Computed values

A neutral In vacancy in AgCu3In in P-1 (30-atom cell, from the pure elements) was studied in MACE-MPA-0 (machine-learned potential), where its defect formation energy equals 1.1 eV.
Within HSE06, the point defect Li_i[0] in Nb2W2STe7 in No. 156 (36-atom cell, from the pure elements) (remark: doubtful: it includes the strain energy of another functional's geometry) is found to have a defect formation energy of -1.5 eV.
The point defect V_Sb[0] (site 7 of 7) in In4Ga3Sb7 in No. 44 (28-atom cell, from the pure elements) was studied in r2SCAN, where its defect formation energy equals 2.6 eV.
Within LDA, the point defect V_O[0] in a sheet of CuAsO2 (32-atom cell, from the pure elements) (remark: doubtful: it includes the strain energy of another functional's geometry) is found to have a defect formation energy of 3.8 eV.
Within PET-OMAD-S+D3(BJ) (machine-learned potential), the point defect V_Mo[0] (site 4 of 4) in Mo4SSe6Te in No. 6 (24-atom cell, from the pure elements) (remark: doubtful: the cell, or its vacuum, may be too small for this result) is found to have a defect formation energy of 4.9 eV.
Within MS1, the point defect V_Al[0] (site 2 of 5) in Al5As2Sb3 in No. 8 (70-atom cell, from the pure elements) (remark: doubtful: it includes the strain energy of another functional's geometry) is found to have a defect formation energy of 4.0 eV.
Within HSE06, the point defect V_Ta[0] in Ti2TaRu4Al in No. 160 (32-atom cell, from the pure elements) (remark: doubtful: it includes the strain energy of another functional's geometry) is found to have a defect formation energy of 6.1 eV.
The point defect Ca_Co[0] in Ca3CoRhO6 in No. 167 (44-atom cell, from the pure elements) was studied in r2SCAN+rVV10 (remark: doubtful: it includes the strain energy of another functional's geometry), where its defect formation energy equals -4.1 eV.
A neutral Mo vacancy (site 4 of 5) in WMo8Pt3 in P2/m (24-atom cell, from the pure elements) was studied in r2SCAN+D3(BJ) (remark: doubtful: it includes the strain energy of another functional's geometry), where its defect formation energy equals 2.9 eV.
Within r2SCAN+D3(BJ)-ATM, the point defect F_i[0] in palladinite (PdO) (32-atom cell, O-rich) is found to have a defect formation energy of 0.0 eV.
A neutral As vacancy (next to 4 In) in In5Ga3As8 in P3m1 (32-atom cell, from the pure elements) was studied in PBEsol, where its defect formation energy equals 2.0 eV.
The point defect V_Co[0] (site 1 of 2) in FeCoNiB3 in No. 6 (48-atom cell, from the pure elements) was studied in PBEsol (remark: doubtful), where its defect formation energy equals 1.8 eV.